Simulation summary

Ca₂Zn₁₂Ga₅ (space group R3̄m, No. 166) was studied in r²SCAN, where its unscreened plasma energy of free electrons equals 4.72 eV, its least unscreened plasma energy over polarisations equals 4.44 eV, its lowest plasmon equals 12.75 eV, its plasmonic quality −ε1/ε2 at 633 nm equals 0.56, its sunlight absorbed by an opaque piece equals 24 % and its daylight through a 10 nm film equals 11 %.
Ba₂CuAuP₂ (space group P6̄m2, No. 187) was studied in r2SCAN+rVV10, where its unscreened plasma energy of free electrons equals 1.71 eV, its least unscreened plasma energy over polarisations equals 0.97 eV, its lowest plasmon equals 11.85 eV, its sunlight absorbed by an opaque piece equals 64 %, its daylight through a 10 nm film equals 32 % and its width of hyperbolic range equals 0.00 eV.
Within r²SCAN, Sc₄MgAgGa₂ (space group R3̄m, No. 166) is found to have a unscreened plasma energy of free electrons of 2.52 eV, a lowest plasmon of 13.14 eV, a plasmonic quality −ε1/ε2 at 633 nm of 0.03, a sunlight absorbed by an opaque piece of 47 %, a daylight through a 10 nm film of 26 % and a width of hyperbolic range of 0.00 eV.
Pr₉Ga₄ (space group I4/m, No. 87) was studied in r²SCAN, where its unscreened plasma energy of free electrons equals 1.94 eV, its least unscreened plasma energy over polarisations equals 1.71 eV, its lowest plasmon equals 12.40 eV, its plasmonic quality −ε1/ε2 at 633 nm equals 0.08, its sunlight absorbed by an opaque piece equals 42 % and its daylight through a 10 nm film equals 21 %.
FrRu₂O₈ (space group R3̄m, No. 166) was studied in r²SCAN, where its unscreened plasma energy of free electrons equals 0.75 eV, its lowest plasmon equals 0.53 eV, its width of clear window above plasmon equals 2.46 eV, its sunlight absorbed by an opaque piece equals 84 %, its daylight through a 10 nm film equals 93 % and its width of hyperbolic range equals 0.02 eV.
Within r²SCAN, Sc₂NiIrIn₄ (space group Amm2, No. 38) is found to have a unscreened plasma energy of free electrons of 3.81 eV, a least unscreened plasma energy over polarisations of 3.39 eV, a lowest plasmon of 12.94 eV, a sunlight absorbed by an opaque piece of 44 %, a daylight through a 10 nm film of 25 % and a width of hyperbolic range of 0.00 eV.
ordered Rh₂As₀.₅P₀.₅ (space group R3̄m, No. 166) was studied in r²SCAN, where its unscreened plasma energy of free electrons equals 6.23 eV, its least unscreened plasma energy over polarisations equals 5.96 eV, its lowest plasmon equals 22.09 eV, its sunlight absorbed by an opaque piece equals 41 %, its daylight through a 10 nm film equals 26 % and its width of hyperbolic range equals 0.00 eV.
Within r²SCAN, ordered Ba₀.₅Ca₀.₅Ag (space group P4/mmm, No. 123) is found to have a unscreened plasma energy of free electrons of 4.43 eV, a lowest plasmon of 6.93 eV, a sunlight absorbed by an opaque piece of 41 %, a daylight through a 10 nm film of 35 %, a width of hyperbolic range of 0.00 eV and a mean interband ε2 from 800 to 2500 nm of 16.
Within r²SCAN, Ca₄Ag₂Ga (space group R3̄m, No. 166) is found to have a unscreened plasma energy of free electrons of 2.91 eV, a least unscreened plasma energy over polarisations of 2.82 eV, a lowest plasmon of 10.40 eV, a plasmonic quality −ε1/ε2 at 633 nm of 1.6, a sunlight absorbed by an opaque piece of 33 % and a daylight through a 10 nm film of 53 %.
PdAg₂Zn₃ (space group P4/mmm, No. 123) was studied in r²SCAN, where its unscreened plasma energy of free electrons equals 8.45 eV, its least unscreened plasma energy over polarisations equals 7.95 eV, its plasmonic quality −ε1/ε2 at 633 nm equals 5.7, its sunlight absorbed by an opaque piece equals 17 %, its daylight through a 10 nm film equals 58 % and its width of hyperbolic range equals 0.00 eV.
Within r²SCAN, Ba₃CaGa₃ (space group P6₃/mmc, No. 194) is found to have a unscreened plasma energy of free electrons of 1.78 eV, a least unscreened plasma energy over polarisations of 1.62 eV, a lowest plasmon of 9.62 eV, a sunlight absorbed by an opaque piece of 50 %, a daylight through a 10 nm film of 24 % and a width of hyperbolic range of 0.00 eV.
Within r²SCAN, LuCuAs₂ (space group P4/nmm, No. 129) is found to have a unscreened plasma energy of free electrons of 5.41 eV, a least unscreened plasma energy over polarisations of 1.39 eV, a lowest plasmon of 17.52 eV, a sunlight absorbed by an opaque piece of 45 %, a daylight through a 10 nm film of 36 % and a width of hyperbolic range of 0.90 eV.